DFT results

We ran MACE-MPA-0 (machine-learned potential) on monoclinic SnSi2O6 (space group #5) and found that its average volume per atom is 14.9 Å3/atom.
We ran r²SCANh on trigonal PbRbSbCl6 (space group #149) (P = 0.5 GPa) and found that its calculated minimum vertical band gap is 3.845 eV.